Calculated properties

dissociation of aqueous [Mn(OH)2(H2O)4] into [Mn(OH)3(H2O)2]⁻, H⁺ and H2O
functional: r2SCAN-D4/SMD//B3LYP-D4 with 12 explicit outer waters
remark: the same calculation in ωB97M-V/SMD missed its lab check; the method's mean absolute error on like measurements is 2.6 log units
−log K_a at 25 °C: 10.5

ionization of [In(H2PO4)(H2O)5]²⁺ in water to H⁺ and the conjugate base [In(HPO4)(H2O)5]⁺, ligand, in any protonation state: phosphate
functional: PBE0-D3(BJ)/SMD//B3LYP-D4 with 12 explicit outer waters
remark: the same calculation in ωB97M-V/SMD missed its lab check; the method's mean absolute error on like measurements is 2.2 log units
−log K_a at 25 °C: -0.9

acid ionization [MoO2(C4H5O6)(OH)(H2O)](aq) ⇌ H⁺(aq) + [MoO2(C4H4O6)(OH)(H2O)]⁻(aq), ligand, in any protonation state: L-tartrate
functional: PBE0-D3(BJ)/SMD//B3LYP-D4 with no outer waters and a literature proton hydration energy
remark: the same calculation in ωB97M-V/SMD missed its lab check; the method's mean absolute error on like measurements is 4.1 log units
−log K_a at 25 °C: -1.3

acid–base equilibrium C8H5O4⁻ ⇌ H⁺ + C8H4O4²⁻ in aqueous medium, ligand, in any protonation state: phthalate
functional: ωB97M-V/SMD//B3LYP-D4 with 12 explicit outer waters
remark: the method's mean absolute error on like measurements is 1.1 log units
−log K_a at 25 °C: 3.5
ΔG°_rxn(25 °C): 20.3 kJ/mol

H⁺ release from aqueous [AlCl2(H2O)4]⁺ to form dissolved [AlCl2(OH)(H2O)3]
functional: ωB97M-V/SMD//B3LYP-D4 with 12 explicit outer waters
remark: this method missed its lab check; the method's mean absolute error on like measurements is 1.6 log units; a structure keeps a stray imaginary mode
−log K_a at 25 °C: 7.3
ΔG°_rxn(25 °C): 41.9 kJ/mol

the aqueous equilibrium [GaF(H2O)5]²⁺ ⇌ [GaF(OH)(H2O)4]⁺ + H⁺
functional: ωB97M-V/SMD//B3LYP-D4 with 12 explicit outer waters plus a DLPNO-CCSD(T) correction found without them
remark: the same calculation in ωB97M-V/SMD missed its lab check; the method's mean absolute error on like measurements is 1.9 log units
−log K_a at 25 °C: 3.8

loss of one H⁺ and 2 H2O from [Ce(OH)(H2O)8]²⁺ to give [Ce(OH)2(H2O)5]⁺ in aqueous solution
functional: ωB97M-V/SMD//B3LYP-D4 with 12 explicit outer waters
remark: this method missed its lab check; the method's mean absolute error on like measurements is 1.6 log units
−log K_a at 25 °C: 8.9
ΔG°_rxn(25 °C): 50.6 kJ/mol

H⁺ release from aqueous [Ni(C5H7O2)(H2O)4]⁺ to form dissolved [Ni(C5H7O2)(OH)(H2O)3], ligand, in any protonation state: acetylacetonate
functional: ωB97M-V/SMD//B3LYP-D4 with no outer waters and a literature proton hydration energy
remark: this method missed its lab check; the method's mean absolute error on like measurements is 4.1 log units
−log K_a at 25 °C: 12.7
ΔG°_rxn(25 °C): 72.3 kJ/mol